Simulation summary

| Formula | Symmetry | Method | Result |
|---|---|---|---|
| Y$_3$Sc$_2$Ag$_3$ | Immm | r2SCAN | Y 4d PDOS at E$_F$ (states/eV/Y atom) 0.98; Sc 3d PDOS at E$_F$ (states/eV/Sc atom) 1.30; Ag 4d PDOS at E$_F$ (states/eV/Ag atom) 0.060 |
| Hf2Rh3Al | P-3m1 | r2SCAN | Hf 5d PDOS at E$_F$ (states/eV/Hf atom) 0.45; Rh 4d PDOS at E$_F$ (states/eV/Rh atom) 0.51; Al 3p PDOS at E$_F$ (states/eV/Al atom) 0.28 |
| Hf$_2$PdAl | P4/nmm | r2SCAN | Hf 5d PDOS at E$_F$ (states/eV/Hf atom) 0.74; Pd 4d PDOS at E$_F$ (states/eV/Pd atom) 0.29; Al 3p PDOS at E$_F$ (states/eV/Al atom) 0.36 |
| Hf$_2$WB$_6$ | P6/mmm | r2SCAN | Hf 5d PDOS at E$_F$ (states/eV/Hf atom) 0.37; W 5d PDOS at E$_F$ (states/eV/W atom) 0.94; B 2p PDOS at E$_F$ (states/eV/B atom) 0.093 |
| Pd4AuSb | C2/m | r2SCAN | Pd 4d PDOS at E$_F$ (states/eV/Pd atom) 0.33; Au 5d PDOS at E$_F$ (states/eV/Au atom) 0.13; Sb 5s PDOS at E$_F$ (states/eV/Sb atom) 0.094; Sb 5p PDOS at E$_F$ (states/eV/Sb atom) 0.49 |
| ScPd$_6$Cu | P4/mmm | r2SCAN | Sc 3d PDOS at E$_F$ (states/eV/Sc atom) 0.33; Pd 4d PDOS at E$_F$ (states/eV/Pd atom) 0.90; Cu 3d PDOS at E$_F$ (states/eV/Cu atom) 0.23 |
| Nb$_4$SbS$_8$ | P6$_3$/mmc | r2SCAN | Nb 4d PDOS at E$_F$ (states/eV/Nb atom) 0.73; Sb 5s PDOS at E$_F$ (states/eV/Sb atom) 0.010; Sb 5p PDOS at E$_F$ (states/eV/Sb atom) 0.13; S 3p PDOS at E$_F$ (states/eV/S atom) 0.078 |
| FePd$_2$Te$_2$ | Ibam | r2SCAN | Fe 3d PDOS at E$_F$ (states/eV/Fe atom) 0.65; Pd 4d PDOS at E$_F$ (states/eV/Pd atom) 0.29; Te 5s PDOS at E$_F$ (states/eV/Te atom) 0.009; Te 5p PDOS at E$_F$ (states/eV/Te atom) 0.36 |
| BaRh2In9 | P6/mmm | r2SCAN | Ba 5d PDOS at E$_F$ (states/eV/Ba atom) 0.26; Rh 4d PDOS at E$_F$ (states/eV/Rh atom) 0.16; In 5s PDOS at E$_F$ (states/eV/In atom) 0.028; In 5p PDOS at E$_F$ (states/eV/In atom) 0.13 |
| Mg$_4$AgGa$_5$ | P4/mmm | r2SCAN | Ag 4d PDOS at E$_F$ (states/eV/Ag atom) 0.062; Ga 4s PDOS at E$_F$ (states/eV/Ga atom) 0.082; Ga 4p PDOS at E$_F$ (states/eV/Ga atom) 0.40 |
| TiFeAs | Pnma | r2SCAN | Ti 3d PDOS at E$_F$ (states/eV/Ti atom) 0.80; Fe 3d PDOS at E$_F$ (states/eV/Fe atom) 0.56; As 4s PDOS at E$_F$ (states/eV/As atom) 0.007; As 4p PDOS at E$_F$ (states/eV/As atom) 0.064 |
| SrIr3Cu2 | P6/mmm | r2SCAN | Sr 4d PDOS at E$_F$ (states/eV/Sr atom) 0.10; Ir 5d PDOS at E$_F$ (states/eV/Ir atom) 1.04; Cu 3d PDOS at E$_F$ (states/eV/Cu atom) 0.21 |
| Sr$_6$Ge$_2$NS | P2$_1$/c | r2SCAN+rVV10 | Sr 4d PDOS at E$_F$ (states/eV/Sr atom) 0.30; Ge 4s PDOS at E$_F$ (states/eV/Ge atom) 0.005; Ge 4p PDOS at E$_F$ (states/eV/Ge atom) 1.73; N 2p PDOS at E$_F$ (states/eV/N atom) 0.11; S 3p PDOS at E$_F$ (states/eV/S atom) 0.054 |
| Sr$_2$Cu$_3$Al$_6$ | P-62m | r2SCAN | Sr 4d PDOS at E$_F$ (states/eV/Sr atom) 0.35; Cu 3d PDOS at E$_F$ (states/eV/Cu atom) 0.071; Al 3p PDOS at E$_F$ (states/eV/Al atom) 0.36 |
| La$_2$Ni$_{12}$P$_5$ | P2$_1$/m | r2SCAN | La 5d PDOS at E$_F$ (states/eV/La atom) 0.44; La 4f PDOS at E$_F$ (states/eV/La atom) 0.081; Ni 3d PDOS at E$_F$ (states/eV/Ni atom) 0.74; P 3p PDOS at E$_F$ (states/eV/P atom) 0.40 |
| Mo$_3$S$_3$Br | R-3 | r2SCAN | Mo 4d PDOS at E$_F$ (states/eV/Mo atom) 0.99; S 3p PDOS at E$_F$ (states/eV/S atom) 0.41; Br 4p PDOS at E$_F$ (states/eV/Br atom) 0.067 |
| Ca$_3$Pd$_9$AuB$_2$ | P-3m1 | r2SCAN | Ca 3d PDOS at E$_F$ (states/eV/Ca atom) 0.18; Pd 4d PDOS at E$_F$ (states/eV/Pd atom) 0.12; Au 5d PDOS at E$_F$ (states/eV/Au atom) 0.074; B 2p PDOS at E$_F$ (states/eV/B atom) 0.34 |
| CaPd$_6$Ag$_6$ | Immm | r2SCAN | Ca 3d PDOS at E$_F$ (states/eV/Ca atom) 0.14; Pd 4d PDOS at E$_F$ (states/eV/Pd atom) 0.41; Ag 4d PDOS at E$_F$ (states/eV/Ag atom) 0.041 |
| La2Ni16Cu | R3m | r2SCAN | La 5d PDOS at E$_F$ (states/eV/La atom) 0.24; La 4f PDOS at E$_F$ (states/eV/La atom) 0.041; Ni 3d PDOS at E$_F$ (states/eV/Ni atom) 1.06; Cu 3d PDOS at E$_F$ (states/eV/Cu atom) 0.17 |
| Ca$_3$MgPd$_4$ | P4/mmm | r2SCAN | Ca 3d PDOS at E$_F$ (states/eV/Ca atom) 0.31; Pd 4d PDOS at E$_F$ (states/eV/Pd atom) 0.16 |
| Ca2Ag2Au3 | C2/m | r2SCAN | Ca 3d PDOS at E$_F$ (states/eV/Ca atom) 0.28; Ag 4d PDOS at E$_F$ (states/eV/Ag atom) 0.029; Au 5d PDOS at E$_F$ (states/eV/Au atom) 0.047 |
| BaZn$_6$Ge$_2$ | P4/mmm | r2SCAN | Ba 5d PDOS at E$_F$ (states/eV/Ba atom) 0.34; Zn 3d PDOS at E$_F$ (states/eV/Zn atom) 0.006; Ge 4s PDOS at E$_F$ (states/eV/Ge atom) 0.025; Ge 4p PDOS at E$_F$ (states/eV/Ge atom) 0.31 |
| V$_3$Ru$_4$Ge | Pmmm | r2SCAN | V 3d PDOS at E$_F$ (states/eV/V atom) 1.46; Ru 4d PDOS at E$_F$ (states/eV/Ru atom) 0.56; Ge 4s PDOS at E$_F$ (states/eV/Ge atom) 0.031; Ge 4p PDOS at E$_F$ (states/eV/Ge atom) 0.029 |
| La8SiBi3Te4 | R-3m | r2SCAN+rVV10 | La 5d PDOS at E$_F$ (states/eV/La atom) 0.66; La 4f PDOS at E$_F$ (states/eV/La atom) 0.11; Si 3p PDOS at E$_F$ (states/eV/Si atom) 0.11; Bi 6s PDOS at E$_F$ (states/eV/Bi atom) 0.002; Bi 6p PDOS at E$_F$ (states/eV/Bi atom) 0.095; Te 5s PDOS at E$_F$ (states/eV/Te atom) 0.003 |